Calculated properties

* ordered Rb0.5Cs0.5ZnP [P-3m1]: optB86b-vdW ΔH_f -0.5 eV/atom
* ordered Mg0.75Zn0.25O [Pmm2]: sX-LDA calculated E_gap 3.6 eV
* 4H-zinc sulfide, +6.75% shear strain between [1-100] and [11-20]: r²SCAN E_strain 9.656 meV atom⁻¹, σ_shear 2.338 GPa
* BaScF5 [P4/mmm]: PBEsol elastic stiffness c33 154.9 GPa, elastic stiffness c44 21.35 GPa, isotropic Poisson ratio (VRH) 0.322, polycrystalline longitudinal sound velocity 5.541 km/s, isotropic aggregate V_S 2.838 km/s, Debye temperature (elastic) 405.8 K
* ordered Cd0.4Hg0.4Zn0.2Se [R3m], +1.2% biaxial strain in the (10-10) plane: HSE06 calculated direct band gap 0.516 eV, E_strain 1.961 meV atom⁻¹, average of the two in-plane principal stresses (tension taken as positive) 0.944 GPa
* TiNiSi [P63mc]: PET-OMat-S (machine-learned potential) (remark: without LO-TO splitting) maximum zone-center phonon frequency (no LO-TO splitting) 377 cm-1
* MoIr5 [Cmmm], at 12 GPa: HSE06 volume 14 Å³ per atom
* Li2HgSnSeTe3 [Cm]: HSE06 calculated E_gap 1.3 eV